DFT results

According to r²SCAN, nitrogen incorporated in place of oxygen in an amorphous In-Zn-O network (In-to-Zn ratio of 1 to 3) (charge 0, with N bonded to Zn at 1.91 Å, Zn at 1.94 Å, In at 2.17 Å) (remark: a learned potential made the glass) has an atoms-in-molecules (AIM) charge on that nitrogen atom of -1.12 e.